Relaxed structures from a DFT study of Zn on Si's site near the interface of amorphous SiO2 on amorphous InGaZnO4

They can include metastable forms and reference structures, such as a clean host or a free molecule. Learned potentials proposed many of the starting structures, and made any amorphous part.

A periodic cell (Ga20In20O150Si34Zn21, charge -1, net moment 1 μB), relaxed in r2SCAN:
245
Lattice="11 0 0 0 11 0 0 0 26.3236" pbc="T T T"
O 6.889 4.542 0.035
Si 9.321 10.075 0.095
O 4.748 10.297 0.077
O 7.627 9.963 0.156
O 9.755 0.553 0.418
O 6.718 1.887 0.398
O 1.55 7.474 0.524
Zn 8.841 2.15 0.626
O 4.641 3.756 0.575
Zn 0.453 5.78 0.6
Ga 6.288 0.15 0.731
O 2.17 2.501 0.734
O 2.097 10.429 0.814
In 5.413 5.8 0.953
O 9.549 6.034 0.992
O 6.653 7.473 1.162
O 10.002 9.043 1.175
In 8.647 7.573 1.921
Ga 0.936 8.72 1.913
Zn 3.004 3.881 1.993
In 1.918 1.002 2.21
O 9.049 3.239 2.194
O 1.07 4.732 2.198
O 6.085 10.774 2.493
O 4.319 5.4 2.693
Zn 4.651 9.369 2.721
O 2.733 8.455 2.831
Ga 10.699 3.612 2.875
O 10.964 7.474 3.083
O 0.754 10.24 3.145
O 6.014 2.84 3.157
O 0.446 2.003 3.306
O 3.538 10.924 3.325
O 3.148 2.529 3.444
Zn 7.875 2.494 3.503
O 8.174 8.548 3.686
Ga 5.582 4.507 3.796
Zn 3.681 6.994 3.762
O 7.042 5.628 3.914
Zn 0.804 5.91 3.93
Zn 7.431 10.291 3.88
In 5.061 1.2 4.018
O 8.577 0.829 4.241
Ga 2.269 9.843 4.16
O 5.16 8.209 4.268
O 10.38 4.524 4.508
In 10.665 0.614 4.67
In 9.976 8.185 4.797
O 2.44 6.122 4.926
Zn 6.854 7.397 4.902
Ga 2.593 2.206 5.186
O 6.181 10.877 5.281
O 1.781 0.555 5.39
In 8.421 4.933 5.397
O 4.797 4.584 5.455
O 7.31 3.145 5.561
O 2.67 8.997 5.704
O 10.579 9.846 5.771
O 4.294 1.888 5.919
O 8.62 6.95 5.85
Zn 5.061 9.304 5.987
O 0.215 6.994 6.082
O 10.136 1.873 6.304
O 1.898 3.563 6.258
Ga 3.183 4.984 6.284
In 7.959 1.246 6.375
Zn 10.907 3.662 6.362
Ga 1.905 7.53 6.532
Ga 5.655 3.504 6.749
O 6.257 7.937 6.943
O 9.479 4.772 7.29
In 2.045 10.485 7.263
O 3.026 6.384 7.44
Ga 10.029 6.624 7.501
O 8.186 10.508 7.486
O 6.172 1.829 7.614
O 4.267 10.135 7.57
Ga 4.554 0.948 7.687
O 6.633 4.906 7.653
Zn 10.064 9.837 7.662
O 4.038 3.918 7.896
Ga 7.54 8.835 7.915
O 2.788 1.276 8.199
O 1.587 8.614 8.17
Zn 10.397 1.665 8.348
O 9.246 8.124 8.269
O 0.362 0.012 8.434
O 8.527 2.218 8.445
Zn 5.703 6.599 8.38
Ga 2.438 3.046 8.456
Ga 7.983 4.019 8.623
O 0.593 3.264 8.704
O 0.391 6.161 8.754
Ga 6.872 1.434 9.42
In 2.323 6.956 9.411
O 4.388 7.613 9.455
Ga 10.797 4.679 9.638
O 6.881 9.06 9.629
O 5.08 0.684 9.674
In 4.796 9.58 9.8
O 6.657 3.275 9.922
Zn 4.89 4.122 9.862
O 8.963 4.916 9.922
Zn 0.964 9.634 9.977
O 3.181 3.043 10.238
O 6.284 6.064 10.44
O 3.515 5.563 10.587
O 2.849 10.12 10.693
O 10.337 10.321 10.78
O 7.723 0.664 10.856
In 3.154 1.12 10.931
In 8.418 9.542 10.961
O 1.426 7.995 11.085
Ga 7.939 5.841 11.245
O 9.797 2.528 11.347
O 0.598 4.965 11.265
Ga 4.805 6.717 11.364
Zn 2.412 4.264 11.538
O 8.989 7.293 11.633
Ga 10.585 0.893 11.748
In 7.774 2.635 11.813
O 1.282 1.614 11.898
O 4.725 8.512 11.992
O 5.737 2.457 12.343
In 0.147 6.9 12.315
Zn 10.678 3.783 12.563
O 7.621 4.612 12.582
In 2.698 8.937 12.76
O 7.652 9.466 12.871
O 3.603 1.062 13.002
O 4.574 5.631 13.071
O 9.934 0.084 13.323
O 2.228 6.85 13.388
Si 5.105 1.476 13.514
O 2.438 4.143 13.464
Ga 5.785 9.088 13.537
O 5.912 0.069 13.642
O 10.392 5.423 13.582
Zn 8.474 7.793 13.641
O 10.446 8.428 13.583
Zn 7.897 0.2 13.67
O 1.373 10.235 13.736
In 5.965 4.172 13.875
Si 3.12 5.587 13.899
In 1.899 1.948 13.957
O 8.204 2.086 13.984
O 10.859 2.608 14.097
O 6.534 7.516 14.066
Si 10.822 9.913 14.069
O 4.056 9.19 14.524
O 5.042 2.483 14.751
Si 9.467 2.538 14.934
Si 9.861 5.463 15.118
O 8.873 6.703 15.281
O 9.135 4.04 15.451
O 3.486 5.624 15.482
O 10.312 10.041 15.623
O 6.644 4.798 15.736
Zn 6.98 6.683 15.768
O 2.11 2.131 15.934
O 0.154 5.565 16.093
Si 4.004 9.705 16.081
O 9.673 1.545 16.193
O 5.351 10.575 16.296
O 2.72 10.629 16.415
O 7.876 10.727 16.543
Si 9.478 10.995 16.621
Si 3.619 5.132 17.028
Si 2.471 1.096 17.085
O 4.523 3.807 17.05
O 6.551 7.712 17.212
O 4.02 8.533 17.182
Si 6.478 0.143 17.277
O 6.329 1.757 17.406
Si 0.623 5.448 17.612
O 2.139 4.877 17.652
Si 5.007 2.55 17.921
Si 5.155 7.619 17.927
O 3.781 1.498 17.971
O 4.412 6.172 17.974
O 9.982 10.745 18.129
O 1.273 1.03 18.173
O 0.608 6.943 18.259
O 10.619 4.509 18.487
O 6.347 10.551 18.787
Si 10.946 0.71 19
O 10.065 2.039 19.305
O 5.369 3.099 19.418
O 5.482 8.128 19.465
Si 1.139 7.361 19.712
O 2.568 8.122 19.652
Si 10.347 3.552 19.758
Si 5.745 9.648 19.975
O 0.343 0 20.388
O 3.115 3.988 20.433
O 0.111 8.364 20.469
O 4.245 10.045 20.495
O 1.33 6.015 20.583
O 0.65 3.495 20.705
Si 4.699 3.852 20.66
O 9.117 4.098 20.695
O 5.233 5.372 20.872
Si 3.28 8.824 20.936
Si 1.772 4.56 21.095
Si 0.554 9.696 21.297
O 6.665 9.801 21.296
O 3.99 7.649 21.824
O 2.086 9.505 21.792
O 4.963 3.018 22.023
Si 4.987 6.407 22.087
Si 8.817 3.948 22.276
O 6.455 6.962 22.431
O 7.542 3.001 22.534
O 10.708 9.871 22.64
O 1.931 4.701 22.694
Si 6.671 10.361 22.828
O 6.014 0.837 22.937
O 8.866 8.03 22.861
Si 6.095 2.437 23.008
O 10.15 3.414 23.019
O 8.516 5.392 23.018
Si 7.827 6.863 23.228
O 8.243 10.588 23.19
O 4.383 5.542 23.353
Si 9.381 9.476 23.417
Si 2.928 5.043 23.902
O 5.987 9.35 23.866
O 5.781 2.93 24.524
Si 10.565 3.427 24.59
O 2.364 6.328 24.735
O 0.735 2.342 24.834
O 2.97 3.679 24.794
O 7.556 6.901 24.839
O 9.722 9.414 24.99
O 2.988 0.909 25.131
O 2.836 9.07 25.089
O 10.901 4.92 25.18
O 9.132 3.16 25.344
Si 2.247 2.357 25.44
In 8.703 5.258 25.643
Si 2.753 7.559 25.718
In 6.172 8.441 25.655
Si 3.152 10.463 25.906
Si 5.948 3.216 26.105
O 4.304 7.265 26.206

A periodic cell (Ga20In20O150Si34Zn21), relaxed in r2SCAN:
245
Lattice="11 0 0 0 11 0 0 0 26.3236" pbc="T T T"
O 6.892 4.543 0.064
Si 9.318 10.075 0.086
O 4.754 10.304 0.063
O 7.624 9.967 0.155
O 9.762 0.555 0.382
O 6.725 1.892 0.432
O 1.547 7.494 0.527
Zn 8.851 2.15 0.615
O 4.637 3.763 0.588
Zn 0.45 5.799 0.587
Ga 6.289 0.152 0.732
O 2.167 2.518 0.734
O 2.106 10.441 0.82
In 5.407 5.813 0.942
O 9.546 6.047 0.992
O 6.644 7.488 1.157
O 9.998 9.06 1.184
In 8.636 7.587 1.91
Ga 0.933 8.739 1.907
Zn 3.009 3.894 1.986
In 1.925 1.019 2.207
O 9.063 3.24 2.185
O 1.075 4.749 2.192
O 6.083 10.777 2.497
O 4.323 5.418 2.694
Zn 4.65 9.377 2.716
O 2.744 8.469 2.833
Ga 10.708 3.624 2.864
O 10.976 7.493 3.085
O 6.023 2.853 3.166
O 0.755 10.252 3.152
O 0.461 2.021 3.315
O 3.543 10.942 3.329
O 3.159 2.547 3.446
Zn 7.882 2.5 3.486
O 8.174 8.551 3.689
Ga 5.583 4.521 3.792
Zn 3.691 7.006 3.759
O 7.043 5.641 3.921
Zn 0.817 5.925 3.905
Zn 7.438 10.299 3.869
In 5.069 1.212 4.016
O 8.579 0.839 4.236
Ga 2.279 9.854 4.151
O 5.164 8.227 4.282
O 10.387 4.538 4.501
In 10.666 0.626 4.663
In 9.982 8.201 4.79
O 2.439 6.145 4.931
Zn 6.861 7.411 4.9
Ga 2.596 2.22 5.182
O 6.203 10.897 5.29
O 1.776 0.574 5.397
In 8.427 4.939 5.383
O 4.798 4.591 5.454
O 7.316 3.152 5.575
O 2.675 9.027 5.707
O 10.532 9.873 5.784
O 4.298 1.895 5.923
O 8.63 6.956 5.86
Zn 5.074 9.326 5.987
O 0.22 7.024 6.087
O 10.13 1.882 6.305
O 1.901 3.574 6.266
Zn 10.907 3.671 6.331
Ga 3.187 4.993 6.28
In 7.948 1.236 6.366
Ga 1.922 7.539 6.503
Ga 5.665 3.511 6.74
O 6.257 7.96 6.965
O 9.479 4.774 7.289
In 2.043 10.506 7.255
O 3.066 6.413 7.424
Ga 10.009 6.644 7.479
O 6.182 1.844 7.627
O 4.282 10.155 7.581
O 8.158 10.544 7.568
Ga 4.561 0.974 7.687
O 6.625 4.917 7.656
Zn 10.044 9.856 7.674
O 4.04 3.92 7.901
Ga 7.533 8.848 7.951
O 2.796 1.279 8.211
O 1.601 8.635 8.168
Zn 10.409 1.679 8.324
Zn 5.661 6.601 8.339
O 9.237 8.136 8.286
O 0.362 0.018 8.452
O 8.542 2.219 8.471
Ga 2.44 3.051 8.459
Ga 7.994 4.028 8.601
O 0.599 3.269 8.722
O 0.378 6.179 8.738
Ga 6.913 1.43 9.431
In 2.298 6.965 9.37
O 4.372 7.644 9.469
Ga 10.794 4.695 9.619
O 5.103 0.707 9.697
O 6.864 9.059 9.675
Zn 4.903 4.102 9.845
In 4.779 9.618 9.76
O 6.688 3.283 9.914
O 8.96 4.947 9.912
Zn 0.965 9.66 9.959
O 3.181 3.048 10.249
O 6.253 6.064 10.432
O 3.477 5.567 10.512
O 2.857 10.153 10.744
O 10.312 10.296 10.788
O 7.732 0.671 10.93
In 3.186 1.149 10.98
In 8.389 9.539 11.002
O 1.436 8.018 11.074
Ga 7.928 5.891 11.192
O 0.595 4.992 11.252
Ga 4.745 6.749 11.28
O 9.793 2.556 11.365
Zn 2.429 4.287 11.534
O 8.969 7.347 11.634
Ga 10.544 0.896 11.7
In 7.768 2.713 11.813
O 1.255 1.574 11.912
O 4.711 8.527 12.001
O 5.718 2.62 12.283
In 0.154 6.916 12.277
Zn 10.735 3.786 12.556
O 7.652 4.705 12.58
In 2.672 8.941 12.735
O 4.409 5.69 12.988
O 7.574 9.395 12.985
O 3.637 1.266 13.061
O 9.913 0.087 13.304
Si 5.165 1.669 13.504
O 2.331 4.166 13.462
O 2.131 6.902 13.452
Ga 5.741 9.164 13.475
O 5.922 0.214 13.558
Zn 7.887 0.238 13.625
O 10.358 5.455 13.552
Zn 8.558 7.762 13.649
O 10.459 8.451 13.576
In 5.954 4.442 13.804
O 1.389 10.26 13.759
Si 3.014 5.605 13.909
O 6.582 7.354 13.909
In 1.827 1.883 13.963
O 8.22 2.117 13.962
Si 10.827 9.94 14.062
O 10.86 2.694 14.165
O 4.155 9.208 14.528
O 5.266 2.715 14.737
Si 9.435 2.585 14.942
O 6.176 6.311 14.869
Si 9.909 5.451 15.097
O 8.986 6.757 15.33
O 9.043 4.102 15.438
O 3.385 5.567 15.494
O 10.331 10.087 15.613
O 2.215 1.733 15.903
O 0.181 5.488 16.075
Si 4.26 9.621 16.119
O 9.652 1.599 16.205
O 5.414 10.751 16.21
Zn 7.477 6.49 16.333
O 7.907 10.738 16.55
Si 9.504 0.04 16.621
O 2.928 10.293 16.749
O 4.843 8.368 16.94
Si 3.517 5.085 17.049
O 4.582 3.876 17.11
Si 2.588 0.857 17.169
Si 6.523 0.229 17.268
O 6.4 1.838 17.435
O 2.057 4.647 17.623
Si 0.613 5.378 17.614
O 6.63 6.501 17.877
O 3.866 1.476 17.973
Si 5.041 2.582 17.959
O 4.018 6.248 18.059
Si 5.269 7.293 18.09
O 10.013 10.756 18.114
O 1.379 0.869 18.247
O 0.712 6.895 18.198
O 10.523 4.554 18.49
O 6.357 10.536 18.726
Si 10.991 0.68 19.018
O 10.152 2.047 19.244
O 5.391 3.088 19.464
O 5.54 8.124 19.474
Si 1.226 7.362 19.65
O 2.61 8.204 19.575
Si 10.32 3.558 19.754
Si 5.77 9.662 19.949
O 0.164 8.328 20.414
O 4.274 10.072 20.447
O 0.26 10.979 20.435
O 3.1 3.87 20.464
O 1.488 6.03 20.517
O 0.617 3.567 20.697
Si 4.689 3.83 20.697
O 9.069 4.032 20.689
O 5.143 5.383 20.848
Si 3.295 8.866 20.898
Si 1.795 4.562 21.088
Si 0.552 9.653 21.29
O 6.691 9.835 21.262
O 3.99 7.686 21.785
O 2.1 9.535 21.75
O 4.987 3.034 22.068
Si 4.957 6.425 22.072
Si 8.81 3.922 22.284
O 6.443 6.941 22.39
O 7.558 2.956 22.57
O 1.921 4.732 22.686
O 10.735 9.758 22.654
Si 6.699 10.358 22.812
O 8.84 8.002 22.855
O 6.019 0.821 22.956
Si 6.107 2.42 23.046
O 10.161 3.42 23.014
O 8.494 5.371 23.002
Si 7.799 6.837 23.215
O 8.276 10.576 23.161
O 4.361 5.579 23.35
Si 9.38 9.434 23.416
O 6.022 9.323 23.831
Si 2.911 5.066 23.904
O 5.787 2.917 24.557
Si 10.564 3.438 24.587
O 2.345 6.346 24.739
O 0.735 2.355 24.836
O 2.965 3.7 24.79
O 7.517 6.873 24.825
O 9.7 9.377 24.993
O 2.99 0.927 25.134
O 2.831 9.088 25.086
O 10.895 4.933 25.178
O 9.129 3.169 25.337
Si 2.247 2.374 25.44
In 8.695 5.262 25.647
In 6.168 8.447 25.642
Si 2.746 7.578 25.716
Si 3.154 10.479 25.903
Si 5.952 3.217 26.135
O 4.298 7.278 26.198

A periodic cell (Ga20In20O150Si34Zn21), relaxed in r2SCAN:
245
Lattice="11 0 0 0 11 0 0 0 26.3236" pbc="T T T"
O 6.896 4.541 0.077
Si 9.318 10.075 0.093
O 4.75 10.303 0.077
O 7.624 9.966 0.162
O 9.761 0.555 0.39
O 6.723 1.891 0.429
O 1.55 7.492 0.533
Zn 8.85 2.151 0.616
O 4.637 3.763 0.591
Zn 0.453 5.798 0.593
Ga 6.289 0.152 0.737
O 2.166 2.514 0.74
O 2.1 10.437 0.825
In 5.41 5.813 0.949
O 9.55 6.046 1.001
O 6.649 7.488 1.163
O 10.001 9.06 1.19
In 8.642 7.587 1.919
Ga 0.937 8.741 1.911
Zn 3.013 3.892 1.988
In 1.926 1.017 2.213
O 9.069 3.236 2.19
O 1.08 4.747 2.197
O 6.088 10.78 2.504
O 4.327 5.417 2.699
Zn 4.653 9.378 2.718
O 2.746 8.469 2.838
Ga 10.713 3.622 2.87
O 10.979 7.494 3.089
O 6.031 2.853 3.169
O 0.76 10.254 3.158
O 0.469 2.023 3.329
O 3.545 10.942 3.332
O 3.168 2.548 3.45
Zn 7.889 2.495 3.491
O 8.18 8.552 3.697
Ga 5.589 4.521 3.794
Zn 3.696 7.007 3.76
O 7.048 5.642 3.923
Zn 0.822 5.925 3.907
Zn 7.439 10.299 3.878
In 5.072 1.213 4.018
O 8.585 0.835 4.245
Ga 2.282 9.853 4.157
O 5.169 8.227 4.281
O 10.391 4.539 4.506
In 10.672 0.624 4.673
In 9.987 8.199 4.798
O 2.443 6.146 4.933
Zn 6.864 7.41 4.904
Ga 2.603 2.222 5.184
O 6.201 10.899 5.297
O 1.786 0.577 5.404
In 8.431 4.94 5.384
O 4.805 4.594 5.456
O 7.321 3.152 5.581
O 2.691 9.026 5.712
O 10.569 9.863 5.787
O 4.306 1.899 5.928
O 8.634 6.957 5.867
Zn 5.072 9.325 5.989
O 0.225 7.019 6.093
O 10.13 1.885 6.309
O 1.907 3.574 6.271
Zn 10.913 3.672 6.336
Ga 3.194 4.995 6.281
In 7.949 1.238 6.375
Ga 1.927 7.541 6.505
Ga 5.671 3.512 6.743
O 6.26 7.961 6.963
O 9.479 4.77 7.291
In 2.057 10.507 7.258
O 3.07 6.414 7.426
Ga 10.017 6.638 7.489
O 8.188 10.531 7.538
O 6.192 1.85 7.644
O 4.292 10.161 7.589
Ga 4.575 0.979 7.69
O 6.629 4.918 7.661
Zn 10.067 9.845 7.676
O 4.044 3.919 7.899
Ga 7.544 8.85 7.936
O 2.812 1.279 8.228
O 1.605 8.635 8.169
Zn 10.414 1.676 8.32
Zn 5.673 6.609 8.346
O 9.243 8.131 8.295
O 0.377 0.021 8.449
O 8.547 2.214 8.492
Ga 2.441 3.053 8.455
Ga 8.004 4.03 8.601
O 0.6 3.266 8.719
O 0.383 6.169 8.745
In 2.302 6.96 9.371
Ga 6.92 1.446 9.471
O 4.372 7.656 9.467
Ga 10.803 4.683 9.638
O 5.12 0.712 9.716
O 6.873 9.086 9.656
Zn 4.907 4.107 9.832
In 4.787 9.625 9.768
O 6.696 3.302 9.925
O 8.967 4.95 9.916
Zn 0.975 9.661 9.957
O 3.179 3.057 10.246
O 6.276 6.106 10.418
O 3.512 5.569 10.499
O 2.861 10.157 10.755
O 10.303 10.293 10.754
O 7.766 0.695 10.973
In 3.191 1.159 10.966
In 8.399 9.515 10.988
O 1.443 8.022 11.073
O 0.63 4.998 11.247
Ga 7.938 5.906 11.186
Ga 4.761 6.765 11.275
O 9.825 2.601 11.377
Ga 10.509 0.905 11.65
Zn 2.481 4.301 11.551
O 8.985 7.354 11.632
In 7.796 2.774 11.827
O 1.244 1.52 11.894
O 4.724 8.545 11.996
O 5.729 2.631 12.279
In 0.171 6.904 12.278
Zn 10.884 3.758 12.595
O 7.631 4.75 12.591
In 2.683 8.954 12.728
O 3.637 1.273 13.048
O 4.41 5.736 12.988
O 7.574 9.393 12.965
O 9.912 0.084 13.271
O 5.917 0.221 13.549
Zn 7.878 0.267 13.513
Si 5.164 1.682 13.496
O 2.305 4.238 13.452
O 10.382 5.438 13.545
O 2.135 6.963 13.47
Ga 5.744 9.183 13.478
Zn 8.556 7.761 13.64
O 10.47 8.451 13.563
In 5.931 4.464 13.812
O 1.375 10.288 13.79
O 8.237 2.124 13.942
Si 3.007 5.647 13.908
O 6.579 7.38 13.932
In 1.764 1.603 13.971
Si 10.798 9.941 14.055
O 10.893 2.638 14.181
O 4.147 9.232 14.527
O 5.275 2.722 14.733
Si 9.452 2.569 14.933
O 6.174 6.329 14.883
Si 9.924 5.443 15.086
O 8.989 6.745 15.306
O 9.073 4.088 15.427
O 3.392 5.601 15.493
O 10.295 10.083 15.599
O 2.234 1.7 15.897
O 0.185 5.504 16.078
Si 4.266 9.626 16.124
O 9.632 1.588 16.205
O 5.409 10.768 16.213
Zn 7.491 6.503 16.334
Si 9.488 0.032 16.628
O 7.897 10.721 16.597
O 2.937 10.281 16.777
O 4.867 8.372 16.928
Si 3.524 5.103 17.042
O 4.585 3.889 17.098
Si 2.6 0.851 17.184
Si 6.512 0.24 17.282
O 6.403 1.852 17.435
O 2.067 4.664 17.621
Si 0.617 5.383 17.615
O 6.654 6.523 17.885
O 3.873 1.49 17.978
Si 5.044 2.6 17.954
O 4.036 6.257 18.056
Si 5.285 7.304 18.089
O 10.038 10.746 18.107
O 0.704 6.898 18.207
O 1.394 0.877 18.263
O 10.533 4.547 18.489
O 6.324 10.562 18.744
Si -0.001 0.678 19.019
O 10.153 2.042 19.239
O 5.393 3.11 19.458
O 5.536 8.136 19.476
O 2.601 8.199 19.59
Si 1.214 7.361 19.662
Si 10.325 3.553 19.752
Si 5.754 9.673 19.962
O 0.152 8.329 20.424
O 0.26 10.979 20.438
O 3.103 3.883 20.469
O 1.47 6.027 20.529
O 4.257 10.072 20.465
O 0.621 3.556 20.698
Si 4.691 3.841 20.697
O 9.074 4.027 20.687
O 5.149 5.391 20.854
Si 3.284 8.861 20.913
Si 1.791 4.56 21.095
Si 0.544 9.654 21.298
O 6.677 9.843 21.273
O 3.985 7.684 21.797
O 2.088 9.527 21.766
O 4.992 3.037 22.063
Si 4.956 6.426 22.082
Si 8.812 3.922 22.282
O 6.438 6.948 22.406
O 7.562 2.955 22.57
O 1.916 4.727 22.693
O 10.724 9.769 22.66
Si 6.689 10.363 22.823
O 8.838 8.005 22.861
O 6.013 0.827 22.972
Si 6.108 2.426 23.047
O 10.162 3.423 23.016
O 8.493 5.373 22.993
Si 7.8 6.836 23.219
O 8.266 10.577 23.172
O 4.359 5.572 23.354
Si 9.373 9.437 23.423
O 6.011 9.328 23.843
Si 2.909 5.061 23.909
O 5.791 2.933 24.556
Si 10.563 3.438 24.59
O 2.346 6.341 24.746
O 0.732 2.353 24.841
O 2.963 3.694 24.795
O 7.522 6.868 24.83
O 9.698 9.379 24.999
O 2.988 0.922 25.14
O 2.833 9.085 25.092
O 10.895 4.932 25.183
O 9.127 3.17 25.339
Si 2.244 2.369 25.445
In 6.171 8.445 25.648
In 8.697 5.262 25.657
Si 2.748 7.574 25.722
Si 3.152 10.475 25.91
Si 5.953 3.219 26.137
O 4.301 7.276 26.203

A periodic cell (Ga20In20O150Si34Zn21), relaxed in r2SCAN:
245
Lattice="11 0 0 0 11 0 0 0 26.3236" pbc="T T T"
Si 9.347 10.063 0.07
O 4.789 10.271 0.053
O 7.655 9.946 0.165
O 9.779 0.543 0.386
O 6.745 1.875 0.44
O 1.581 7.46 0.515
O 4.648 3.728 0.608
Zn 0.465 5.783 0.609
Ga 6.317 0.132 0.745
Zn 8.867 2.13 0.677
O 2.182 2.503 0.756
O 2.128 10.42 0.828
In 5.426 5.776 0.949
O 9.559 6.037 1
O 10.04 9.033 1.145
O 6.674 7.443 1.181
In 8.672 7.588 1.935
Ga 0.953 8.738 1.903
Zn 3.01 3.892 2.012
In 1.905 1.012 2.224
O 9.047 3.26 2.216
O 1.077 4.753 2.225
O 6.085 10.789 2.507
O 4.322 5.42 2.697
Zn 4.645 9.399 2.741
Ga 10.694 3.647 2.901
O 2.714 8.473 2.851
O 10.958 7.502 3.089
O 0.75 10.271 3.146
O 6.017 2.882 3.19
O 0.435 2.032 3.316
O 3.529 10.951 3.331
Zn 7.872 2.53 3.533
O 3.147 2.559 3.473
O 8.188 8.594 3.689
Ga 5.583 4.551 3.821
Zn 3.681 7.01 3.757
O 7.046 5.674 3.934
Zn 0.816 5.948 3.929
Zn 7.418 10.331 3.923
In 5.044 1.241 4.022
Ga 2.257 9.87 4.169
O 8.566 0.869 4.288
O 5.147 8.235 4.265
O 10.373 4.579 4.53
In 10.661 0.662 4.698
In 9.985 8.232 4.806
Zn 6.845 7.451 4.891
O 2.43 6.187 4.959
Ga 2.604 2.266 5.22
O 6.136 10.912 5.294
O 1.788 0.617 5.399
In 8.414 5.007 5.426
O 4.789 4.655 5.476
O 7.308 3.215 5.596
O 2.711 9.058 5.726
O 10.671 9.873 5.772
O 4.317 1.965 5.942
O 8.614 7.031 5.888
Zn 5.009 9.354 5.985
O 0.211 7.056 6.129
O 10.131 1.947 6.323
O 1.895 3.622 6.3
Ga 3.181 5.05 6.317
In 7.953 1.334 6.42
Zn 10.901 3.738 6.373
Ga 1.909 7.597 6.542
Ga 5.652 3.576 6.771
O 6.218 7.99 6.925
O 9.465 4.843 7.329
In 2.058 10.561 7.262
O 8.25 10.53 7.369
O 3.022 6.456 7.477
Ga 10.019 6.699 7.541
Zn 10.106 9.873 7.65
O 4.276 10.217 7.61
Ga 4.568 1.035 7.707
O 6.183 1.917 7.68
O 6.623 4.999 7.655
Ga 7.531 8.904 7.829
O 4.028 3.991 7.923
O 2.797 1.349 8.189
O 1.581 8.696 8.193
Zn 10.395 1.738 8.341
O 9.22 8.199 8.32
O 0.371 0.091 8.424
Zn 5.656 6.695 8.374
O 8.527 2.302 8.506
Ga 2.411 3.103 8.461
Ga 7.987 4.125 8.622
O 0.569 3.337 8.759
O 0.354 6.222 8.811
In 2.268 7.029 9.431
Ga 6.862 1.577 9.548
O 4.328 7.725 9.496
O 6.849 9.218 9.523
O 5.091 0.789 9.731
Ga 10.755 4.735 9.714
In 4.774 9.694 9.787
O 6.663 3.443 9.937
Zn 4.857 4.199 9.877
O 8.914 5.04 9.975
Zn 0.994 9.793 9.987
O 3.15 3.125 10.241
O 6.261 6.24 10.426
O 3.516 5.654 10.632
O 10.317 10.446 10.729
In 8.435 9.596 10.796
O 2.859 10.271 10.788
O 7.821 0.843 10.962
In 3.261 1.268 11.078
O 1.391 8.113 11.116
Ga 7.896 6.034 11.234
O 0.587 5.104 11.305
Ga 4.763 6.872 11.332
O 9.768 2.785 11.432
Zn 2.4 4.336 11.528
Ga 10.455 1.069 11.639
O 8.958 7.461 11.645
O 1.213 1.662 11.913
In 7.703 3.008 11.88
O 4.736 8.618 12.038
O 5.681 2.456 12.11
In 0.093 6.998 12.349
O 7.454 9.591 12.605
Zn 10.878 3.859 12.698
O 7.421 4.974 12.708
In 2.643 9.015 12.707
O 9.867 0.217 13.239
Zn 7.805 0.406 13.167
O 3.609 1.411 13.163
O 4.446 5.887 13.251
O 2.247 4.266 13.412
Si 5.171 1.829 13.51
O 2.07 6.982 13.513
Ga 5.726 9.442 13.539
O 10.235 5.523 13.571
Zn 8.397 8.086 13.606
O 10.356 8.576 13.578
O 1.306 10.384 13.739
O 5.9 0.369 13.8
O 8.162 2.195 13.847
Si 2.932 5.654 13.938
In 1.685 1.66 13.997
Si 10.735 10.071 14.019
O 10.8 2.722 14.286
In 6.003 4.857 14.279
O 3.931 9.482 14.375
O 5.351 2.967 14.641
O 6.653 8.228 14.55
Si 9.297 2.635 14.915
Si 9.688 5.508 15.091
O 8.8 4.15 15.344
O 8.844 6.847 15.325
O 3.16 5.403 15.545
O 10.295 10.239 15.582
O 2.176 1.74 15.935
Si 3.891 9.498 15.998
O 10.947 5.38 16.092
O 5.914 6.016 16.091
O 9.374 1.66 16.214
Zn 7.314 7.496 16.161
O 7.778 10.617 16.397
O 3.982 7.967 16.507
O 5.238 10.239 16.475
Si 9.331 0.078 16.56
O 2.617 10.226 16.669
Si 3.256 4.738 17.022
O 4.233 3.479 17.051
Si 4.937 6.832 17.107
Si 6.425 0.003 17.211
Si 2.373 0.77 17.175
O 6.132 1.59 17.293
Si 0.37 5.219 17.616
O 1.807 4.466 17.668
O 6.198 7.724 17.89
Si 4.824 2.293 17.956
O 4.025 5.843 17.973
O 3.66 1.184 18.099
O 9.764 10.742 18.078
O 1.111 0.854 18.181
O 0.479 6.726 18.209
O 10.322 4.379 18.515
O 6.596 10.467 18.735
Si 10.777 0.585 19.02
O 6.409 7.856 19.346
O 9.944 1.919 19.394
O 5.28 2.883 19.4
O 2.545 7.889 19.4
Si 1.111 7.17 19.611
Si 10.22 3.437 19.825
Si 6.036 9.449 19.826
O 4.431 9.57 19.953
O 0.15 8.204 20.399
O 0.161 10.821 20.381
O 3.095 3.825 20.491
O 1.349 5.871 20.523
Si 3.34 8.593 20.621
O 0.593 3.403 20.67
Si 4.684 3.66 20.674
O 9.039 4.009 20.788
O 5.296 5.158 20.826
Si 1.739 4.428 21.1
Si 0.617 9.531 21.218
O 6.672 9.686 21.268
O 4.063 7.468 21.547
O 2.231 9.443 21.451
O 4.973 2.836 22.032
Si 5.024 6.245 21.994
Si 8.799 3.876 22.379
O 6.472 6.829 22.384
O 7.533 2.93 22.652
O 1.871 4.629 22.696
O 10.908 9.589 22.657
Si 6.805 10.266 22.793
O 8.891 7.931 22.853
O 6.109 0.715 22.959
O 8.408 10.505 22.991
Si 6.096 2.316 23.065
O 10.162 3.356 23.066
O 8.513 5.322 23.111
Si 7.816 6.804 23.249
O 4.344 5.46 23.26
Si 9.488 9.365 23.367
O 6.187 9.233 23.837
Si 2.896 5.013 23.878
O 5.713 2.796 24.566
Si 10.589 3.398 24.637
O 2.386 6.34 24.677
O 2.967 3.68 24.808
O 0.756 2.306 24.863
O 7.539 6.871 24.852
O 9.729 9.401 24.956
O 2.863 9.065 25.085
O 3.021 0.905 25.154
O 10.936 4.896 25.204
O 9.158 3.145 25.396
Si 2.267 2.347 25.465
In 8.711 5.237 25.665
Si 2.774 7.544 25.699
In 6.199 8.419 25.683
Si 3.18 10.451 25.916
Si 5.941 3.173 26.126
O 4.325 7.236 26.181
O 6.869 4.518 26.301
